Simulation summary

α-quartz SiO₂(0001) with 9.7 geminal OH groups per nm², etch step (*O)2Si(OH)2 + FNO(g) → (*O)2SiF(OH) + OH(NO)(g) (FNO replacing OH), 1.44 nm² supercell / ωB97M-V//r2SCAN+rVV10 with a CCSD(T) cluster correction (remark: not checked against measurements) / ΔE_ads before reaction (negative if bound) -0.29 eV / ΔE_r from isolated reactants to desorbed products -0.27 eV / reaction energy from the separated reactants to the adsorbed products, before desorption -0.64 eV / ΔE_des of the gaseous product 0.37 eV
2H-AlN, Al vacancy paired with an O-on-N substitution (V_Al–O_N), charge -2, atom: N with 3 Al at 1.78 to 1.80 Å, 2.1 Å from the defect / r2SCAN ΔSCF (remark: such values missed their lab check) / ΔBE(N 1s) vs. defect-free bulk -2.62 eV / initial-state contribution to the N 1s core-level shift relative to the perfect crystal -2.53 eV / core-hole screening component of the nitrogen 1s XPS chemical shift vs. the defect-free crystal -0.09 eV
β-Si3N4(0001) with 6.0 NH2 and 6.0 NH per nm², band of the C-C stretch of CH bonded to two C and Hf (the higher in wavenumber of 2 such; 2 modes per cell) at the reacting site after the step N-H* + HfCp(NMe2)3 → N-Hf(C5H5)(NMe2)2* + HNMe2, 1.5 nm² cell / r2SCAN+rVV10 (remark: not checked against measurements; the product may have lower forms) / IR band intensity per simulation cell (electric field along the surface normal) 0.0 km/mol
S substituting for Si at the coincidence interface of C54 TiSi2(001) with bcc Ta(110), substituting on the most compressed Si site, one solute atom per 1.18 nm², matched at 6:15 surface cells, rotated by 10.7°, Ta strained by 1.6% and 0.2%, with a the shortest axis and c the longest / DFT (r2SCAN) (remark: not checked against measurements; an idealized interface, with no sites tried inside the Ta) / E_seg vs. substitutional solute in bulk TiSi₂ (E_seg < 0: segregation favored) -0.25 eV
gas-phase dissociative ionization e⁻ + InMe2(StBu) → InMe(StBu) + CH3⁺ + 2 e⁻ / B2GP-PLYP-D3(BJ)//ωB97X-D3(BJ) (remark: not checked against measurements) / thermochemical threshold E_th(0 K) 12.35 eV
monoclinic ZrO₂ (space group No. 14), H at an interstitial site paired with H at an interstitial site (Hᵢ–Hᵢ), charge +1, spin 1/2, about C1 symmetry, nucleus: Zr with 7 O at 2.05 to 2.29 Å, 3.32 Å from the atom with the most spin / hybrid DFT (HSE06) (remark: hardly checked against measurements for such a metal; this charge is never the stable one; the orbital term is left out, and may be large; the isotropic part lacks core polarization) / ⁹¹Zr anisotropic hyperfine coupling constant b (A∥ = a + 2b) -1.38 MHz
interstitial O in a stack of amorphous ZrO2 between TiN(001) electrodes, 1.9 Å from the electrode's outer plane at interface 1, 8.6×10¹³ per cm² / DFT (PBEsol) (remark: one site in one model; includes another atom's leaving its site; includes a wider rearrangement of the stack; far spins add noise; not checked against measurements) / formation energy at the metal gate Fermi level, chemical potential from O₂ molecules -5.88 eV
(0001)-oriented wurtzite-phase ZnO, surface-hydroxylated to 5.6 bridging OH groups/nm², C atom (in C6H18N3Zr; bonded to 3 H and N; one of 6 alike) of the adsorbed product of the step O-H* + Zr(NMe2)4 → O-Zr(NMe2)3* + HNMe2, surface coverage 0.92 nm⁻² / r2SCAN on r2SCAN+rVV10 geometries (remark: the slab has an unscreened polarization field; the product may have lower forms) / Bader effective charge of carbon in the ground state 0.29 e / net Bader charge of the core-ionized carbon atom, core-hole charge included -0.79 e / ΔN_Bader of the adsorbate (core-hole state minus ground state, overestimates charge transfer) 0.15 / spread of initial-state C 1s binding-energy shifts over like sites (maximum minus minimum) 0.41 eV
amorphous Al2O3 with 7.2 OH per nm², reaction [CHO2]* + MoCl5 → Cl* + [CHO2]MoCl4* at a full inhibitor layer of HCOOH (bound by HCOOH + OH* → CHO2* + H2O; 4.5 per nm²), 1.11 nm² cell, gas at 10 Pa / transition-state theory on rev-vdW-DF2//r2SCAN+rVV10 (remark: not checked against measurements; an unconfirmed saddle; in the adsorbed product the ligand only bridges to the surface; one patch of a glass that a learned potential made; the product can fall back, so it assumes a further step that takes 1 s; the slab has a lower form; with estimated vibrations) / log10 of the site-normalized net reaction rate in s⁻¹ at 250 °C, with competing channels neglected -11.7 / log10 of the site-normalized net reaction rate in s⁻¹ at 400 °C, with competing channels neglected -12.3 / log10 of the site-normalized net reaction rate in s⁻¹ at 550 °C, with competing channels neglected -12.7
H-terminated Si₀.₅Ge₀.₅(100)-(2×1) with one H per dimer atom, reaction Si-H* + ZrCl4 → Si-ZrCl3* + HCl (ligand exchange on a hydrogen-ended surface), 1.22 nm² supercell / HSE06-D3(BJ)//r2SCAN+rVV10 (remark: not checked against measurements; one random arrangement of the alloy) / barrier height referenced to the adsorbed state 1.56 eV / relative energy of the transition state (zero = separated reactants) 0.81 eV / activation energy of the reverse reaction starting from the adsorbed products 0.19 eV / ΔE‡_overall, largest rise from any state to a subsequent one, desorption step included 1.77 eV
TiO₂ glass, reaction Ti-O + H2O → Ti-OH + H-O of one molecule with one Ti-O bond, single typical site: bond length 2.02 Å, Ti under attack with 6 O neighbors, departing O with 3 Ti neighbors and angles to the bond of 101° and 138° / PBE0-D3(BJ) on r2SCAN+rVV10 geometries (remark: the same calculation in r2SCAN+rVV10 missed its lab check on reaction energies; a learned potential made the glass; other bonds change too; the search is unsure in glasses with a metal; the attacked bond doesn't fully break) / overall reaction energy from the free gas molecule and guest-free glass to the product (negative if downhill) 0.98 eV
monoclinic HfO₂, W-on-Hf substitution (W_Hf), spin state with total moment 2 μB for defect charge -2 and 1 μB for defect charge -3, metastable form of the defect at charge -2 / DFT (r2SCAN) (remark: one charge is never the lowest (negative U); the same atoms are lower as another defect; the host also self-traps holes; such energies were too low in their lab check) / vertical emission energy for radiative hole capture at charge state -3 3.19 eV